Q: What does r²SCAN+rVV10 give for La in place of Hf at the 180° domain wall on (010) in polar orthorhombic (Pca21) HfO2 (with the tetragonal pattern kept and the polar layers in register, charge -1, defect at (0, 0, 0) of the non-polar parent's cell, one defect per 53 Å² of wall, wall moving with oxygen staying in its cation tetrahedron) (remark: not checked against measurements; uncorrected for its images' field, which can attract the wall)?
A: The barrier to the wall stepping through the defect in the more favorable direction is 0.071 eV, the energy barrier for the domain wall to step through the defect in the harder direction is 0.518 eV, the maximum cumulative energy rise as the domain wall passes the defect, easier direction is 0.537 eV and the overall DW propagation barrier across the defect site (harder direction) is 0.710 eV.

Q: What does PBEsol on r²SCAN+rVV10 geometries give for Mg substituting for Al at the 180° domain wall on (10$\bar{1}$0) in wurtzite AlN (zigzag inversion domain boundary IDB*, -2% biaxial strain in the basal plane, charge state -1, one defect per 92 Å² of wall area, wall kept planar as it moves) (remark: not checked against measurements; uncorrected for its images' field, which can attract the wall)?
A: The barrier to the wall stepping through the defect in the more favorable direction is 3.494 eV, the energy barrier for the domain wall to step through the defect in the harder direction is 3.687 eV, the maximum cumulative energy rise as the domain wall passes the defect, easier direction is 3.689 eV and the overall DW propagation barrier across the defect site (harder direction) is 3.693 eV.

Task: estimate the PBEsol on r²SCAN+rVV10 geometries result for substitutional Zr_Hf defect at the (010) 180° domain wall of Pca2_1 Hf$_{0.5}$Zr$_{0.5}$O$_2$ (wall propagation by O passage through the cation plane, tetragonal mode flipped with zero polar-layer shift (local Pbca stacking), (001)-layered cations, defect charge 0, located at (0, 0, 0) of the nonpolar prototype cell, areal defect density 1/(53 Å²)) (remark: not checked against measurements).
Answer: barrier to the wall stepping through the defect in the more favorable direction 0.727 eV, energy barrier for the domain wall to step through the defect in the harder direction 0.733 eV, maximum cumulative energy rise as the domain wall passes the defect, easier direction 0.735 eV, overall DW propagation barrier across the defect site (harder direction) 0.736 eV and activation energy for motion of an equal area of pristine domain wall 0.729 eV

Task: estimate the r²SCAN+rVV10 result for tantalum substituted for niobium at the 180° domain wall on the (11$\bar{2}$0) plane of LiNbO$_3$ (space group R3c) (Y-type domain wall, defect charge 0, position (0, 0, 0) referred to the paraelectric parent's rhombohedral cell, one defect per 82 Å² in the wall plane) (remark: not checked against measurements).
Answer: barrier to the wall stepping through the defect in the more favorable direction 0.180 eV, energy barrier for the domain wall to step through the defect in the harder direction 0.181 eV, maximum cumulative energy rise as the domain wall passes the defect, easier direction 0.254 eV, overall DW propagation barrier across the defect site (harder direction) 0.254 eV and activation energy for motion of an equal area of pristine domain wall 0.212 eV

Task: estimate the LDA on r²SCAN+rVV10 geometries result for substitutional Ti_Hf defect at the (100) 180° domain wall of Pca2_1 HfO$_2$ (wall without tetragonal-mode reversal or polar-layer shift, moving with O kept inside its cation tetrahedron, one q = 0 defect per 51 Å² of wall, located at (0, 0, 0) in the non-polar parent cell) (remark: not checked against measurements; the fixed cell favours places midway through a step; depends on the cell's width).
Answer: barrier to the wall stepping through the defect in the more favorable direction 0.371 eV, energy barrier for the domain wall to step through the defect in the harder direction 0.372 eV, maximum cumulative energy rise as the domain wall passes the defect, easier direction 0.455 eV and overall DW propagation barrier across the defect site (harder direction) 0.456 eV

Task: estimate the PBEsol on r²SCAN+rVV10 geometries result for O substituting for N at the 180° domain wall on (21$\bar{3}$0) in wurtzite AlN (IDB* inversion boundary, one kink per 2½ unit cells, kink-migration step, biaxial strain of +2% ⊥ P, defect charge q = +1, one defect per 82 Å² of boundary) (remark: not checked against measurements; uncorrected for its images' field, which can attract the wall).
Answer: barrier to the wall stepping through the defect in the more favorable direction 0.604 eV, energy barrier for the domain wall to step through the defect in the harder direction 0.605 eV, maximum cumulative energy rise as the domain wall passes the defect, easier direction 0.869 eV and overall DW propagation barrier across the defect site (harder direction) 0.917 eV

Q: What does LDA on r²SCAN+rVV10 geometries give for C substituting for N at the 180° domain wall on (10$\bar{1}$0) in wurtzite AlN (zigzag inversion domain boundary IDB*, +2% biaxial strain in the basal plane, charge state -1, one defect per 93 Å² of wall area, wall kept planar as it moves) (remark: not checked against measurements; uncorrected for its images' field, which can attract the wall)?
A: The barrier to the wall stepping through the defect in the more favorable direction is 2.237 eV, the energy barrier for the domain wall to step through the defect in the harder direction is 2.263 eV, the maximum cumulative energy rise as the domain wall passes the defect, easier direction is 2.416 eV and the overall DW propagation barrier across the defect site (harder direction) is 2.438 eV.

Task: estimate the PBEsol on r²SCAN+rVV10 geometries result for substitutional F_O defect at the (010) 180° domain wall of Pca2_1 Hf$_{0.5}$Zr$_{0.5}$O$_2$ (opposite sign of tetragonal distortion in the two domains, no polar-layer offset, local Pbca structure, cations layered along [001], defect of charge +1 at fractional coordinates (0.25, 0.75, 0.25) of the paraelectric parent, 3-coordinated oxygen site, wall area 53 Å² per defect, oxygen crosses the cation plane as the wall moves) (remark: not checked against measurements; uncorrected for its images' field, which can attract the wall).
Answer: barrier to the wall stepping through the defect in the more favorable direction 0.762 eV, energy barrier for the domain wall to step through the defect in the harder direction 0.831 eV, maximum cumulative energy rise as the domain wall passes the defect, easier direction 0.833 eV and overall DW propagation barrier across the defect site (harder direction) 0.838 eV

Task: estimate the r²SCAN+rVV10 result for the (Mg_Ti–V_O) defect associate at the 180° domain wall lying in the (100) plane of tetragonal PbTiO$_3$ (ab plane clamped to a SrTiO$_3$ substrate, net defect charge 0, positions (0.5, 0.5, 0.5) and (0.5, 0.5, 0) in the non-polar parent unit cell, 65 Å² of wall per defect pair, wall kept flat as it moves) (remark: not checked against measurements; the defect partly reverses its neighbours).
Answer: barrier to the wall stepping through the defect in the more favorable direction 0.170 eV, energy barrier for the domain wall to step through the defect in the harder direction 0.177 eV, maximum cumulative energy rise as the domain wall passes the defect, easier direction 0.421 eV and overall DW propagation barrier across the defect site (harder direction) 0.618 eV

Q: What does r²SCAN+rVV10 give for P substituting for N at the 180° domain wall on (10$\bar{1}$0) in wurtzite AlN (IDB* (zigzag) domain wall, total defect charge q = 0, one per 93 Å² of wall area, no bowing or kinks during wall motion) (remark: not checked against measurements)?
A: The barrier to the wall stepping through the defect in the more favorable direction is 3.289 eV, the energy barrier for the domain wall to step through the defect in the harder direction is 3.330 eV, the maximum cumulative energy rise as the domain wall passes the defect, easier direction is 3.432 eV, the overall DW propagation barrier across the defect site (harder direction) is 3.464 eV and the activation energy for motion of an equal area of pristine domain wall is 3.109 eV.

Q: What does r²SCAN+rVV10 give for Be in place of Ga at the 180° domain wall on (10-10) in wurtzite GaN (the zigzag inversion boundary IDB*, charge -1, one defect per 99 Å² of wall, wall moving held flat) (remark: not checked against measurements; uncorrected for its images' field, which can attract the wall)?
A: The barrier to the wall stepping through the defect in the more favorable direction is 3.249 eV, the energy barrier for the domain wall to step through the defect in the harder direction is 3.382 eV, the maximum cumulative energy rise as the domain wall passes the defect, easier direction is 3.585 eV and the overall DW propagation barrier across the defect site (harder direction) is 3.586 eV.

Q: What does r²SCAN+rVV10 give for S substituting for O at the 180° domain wall on (21$\bar{3}$0) in wurtzite ZnO (IDB*-type boundary kinked every 2½ cells, advancing by displacement of its kinks, defect in the 0 charge state, 89 Å² of wall per defect) (remark: not checked against measurements)?
A: The barrier to the wall stepping through the defect in the more favorable direction is 0.382 eV, the energy barrier for the domain wall to step through the defect in the harder direction is 0.387 eV, the maximum cumulative energy rise as the domain wall passes the defect, easier direction is 0.519 eV, the overall DW propagation barrier across the defect site (harder direction) is 0.537 eV and the activation energy for motion of an equal area of pristine domain wall is 0.491 eV.